Within G0W0@ωB97X-D3(BJ)//ωB97X-D3(BJ), gaseous SiHCl2 (name: dichlorosilyl radical) (remark: not checked against measurements) is found to have a vertical ionization energy from occupied level 7 (counted from the HOMO, degenerate levels as one) of 14.5 eV, a vertical ionization energy from occupied level 8 (counted from the HOMO, degenerate levels as one) of 14.6 eV, a vertical ionization energy from occupied level 9 (counted from the HOMO, degenerate levels as one) of 17.6 eV, a vertical ionization energy from occupied level 10 (counted from the HOMO, degenerate levels as one) of 18.1 eV, a vertical ionization energy from occupied level 11 (counted from the HOMO, degenerate levels as one) of 25.5 eV and a vertical ionization energy from occupied level 12 (counted from the HOMO, degenerate levels as one) of 26.2 eV.
A defect pair of substitutional Zr on the Si site and substitutional N on the O site in α-quartz SiO2 (charge +2, spin 1/2, about C1 symmetry, nucleus: Si with 4 O at 1.58 to 1.74 Å, 2.74 Å from the atom with the most spin) was studied in r²SCAN on HSE06 geometries (remark: the isotropic part lacks core polarization), where its isotropic ²⁹Si hyperfine parameter A_iso equals 6.47 MHz and its anisotropic ²⁹Si hyperfine constant b (A∥ = a + 2b) equals -1.08 MHz.
Within r²SCAN on HSE06 geometries, a defect pair of substitutional Mg on the Ga site and substitutional Mg on the Ga site in zinc-blende GaP (charge -1, spin 1/2, about C2v symmetry, nucleus: Ga with 4 P at 2.33 to 2.37 Å, 4.47 Å from the atom with the most spin, mean of 4 alike) (remark: probably depends on the cell's size) is found to have a Voronoi spin population of the atom of -0.001 electrons.
The reaction B-N + H2S → B-SH + H-N of one molecule with one B-N bond in sp²-bonded amorphous BN (a single typical 1.42 Å bond between the attacked B (bound to 3 N) and the leaving N (bound to 3 B, angles to the bond 102° and 115°)) was studied in PBE0-D3(BJ) on r²SCAN+rVV10 geometries (remark: the glass is a bond-switching model), where its calculated Γ-point band gap of the cell before the molecule is introduced equals 4.25 eV and its calculated band gap E_g of the simulation cell (Γ point, pre-reactive complex) equals 4.23 eV.
The reaction In(tfac)2* + F* + Htfac(g) → In(tfac)3* + HF(g) (tfac = trifluoroacetylacetonate) at a top In atom (originally bonded to 3 O and 3 F) on bixbyite-structure In2O3(111) fluorinated to 3.4 F per nm² (1.78 nm² surface cell) was studied in ωB97M-V//r²SCAN+rVV10 (remark: not checked against measurements; a state may be metastable), where its ligand-uptake reaction energy equals 1.57 eV.
Within r²SCAN-D4//ωB97X-D3(BJ), an intermediate species in the gas-phase formation of Ti(SiHCl2)Cl3 from TiCl4 and SiHCl via insertion (singlet state, off-pathway, with both old and new bonds present) (remark: not checked against measurements) is found to have a H(298 K) − ΣH(free reactants, 298 K) of -83.3 kJ/mol.
gaseous CoF(NH2) (name: amidofluorocobalt) was studied in G0W0@ωB97X-D3(BJ)//ωB97X-D3(BJ) (remark: not checked against measurements), where its vertical ionization energy from occupied level 1 (counted from the HOMO, degenerate levels as one) equals 9.7 eV, its vertical ionization energy from occupied level 2 (counted from the HOMO, degenerate levels as one) equals 9.9 eV, its vertical ionization energy from occupied level 3 (counted from the HOMO, degenerate levels as one) equals 10.3 eV, its vertical ionization energy from occupied level 4 (counted from the HOMO, degenerate levels as one) equals 11.0 eV, its vertical ionization energy from occupied level 5 (counted from the HOMO, degenerate levels as one) equals 11.7 eV and its vertical ionization energy from occupied level 6 (counted from the HOMO, degenerate levels as one) equals 12.0 eV.
A defect pair of an Al vacancy and substitutional C on the Al site in α-Al2O3 [R-3c, No. 167] (charge 0, spin 1, about C1 symmetry, nucleus: O with 3 Al at 1.87 to 1.94 Å, 9.36 Å from the atom with the most spin) was studied in PBEsol on HSE06 geometries (remark: the ground state is unsure), where its ¹⁷O isotropic hyperfine coupling constant equals -12.3 MHz, its electron–nuclear dipolar coupling constant T for ¹⁷O (A∥ = A_iso + 2T) equals -41.7 MHz, its nuclear quadrupole coupling constant of ¹⁷O equals -7.72 MHz and its Voronoi spin population of the atom equals 0.544 electrons.